Simulation summary

Q: What does PBE give for titanium orthosilicate (Pmma, orthorhombic) ((001) in-plane biaxial strain of +0.75%)?
A: The direction-averaged hole mass mh (harmonic mean) is 1.342 m_e, the E_strain is 0.614 meV atom⁻¹ and the half-trace of the in-plane stress tensor (compression negative) is 0.653 GPa.